With r2SCAN+U, we obtain for rhombohedral NaMg5Ni2O8 (R-3m, #166) (remark: the magnetic order is undecided) a magnetic moment of 0.0 μB/atom. With DFT (r2SCAN), we obtain for hexagonal ZrSi2N4 (P6_122, #178) a magnetic moment of 0.0 μB/atom. With DFT (r2SCAN), we obtain for trigonal K24Al2Si2Sb6P6Te (P-3, #147) a magnetic moment of 0.0 μB/atom. With DFT (r2SCAN), we obtain for orthorhombic ScGeO2(BO3) (Pnnm, #58) a magnetic moment of 0.0 μB/atom. With r2SCAN+rVV10, we obtain for monoclinic Hg3Bi2P4 (Cm, #8) a magnetic moment of 0.0 μB/atom. With r2SCAN+rVV10, we obtain for trigonal ScPtGe2As5 (P3m1, #156) a magnetic moment of 0.0 μB/atom. With HSE06+D3, we obtain for orthorhombic cyanogen chloride (CNCl) (Pmmn, #59) a magnetic moment of 0.0 μB/atom. Calculations on monoclinic Sc4As2S3 (C2/m, #12) with r2SCAN+rVV10 yield a magnetic moment of 0.0 μB/atom.